Task: estimate the r2SCAN meta-GGA result for Lu3O4 (P-1).
Answer: ΔH<sub>f</sub> -3.60 eV per atom

Task: estimate the r²SCAN+rVV10 result for Co<sub>2</sub>FeRuS<sub>5</sub> (I-4, tetragonal).
Answer: ΔH<sub>f</sub> -0.50 eV per atom